First-principles data

Recoil-free γ-ray resonance absorption by tin-119 in cubic LaAuSn in F-43m was studied in r²SCAN, where its tin isomer shift referenced to SnO2 or CaSnO3 equals 1.96 mm/s and its QS(Sn) equals 0.00 mm/s.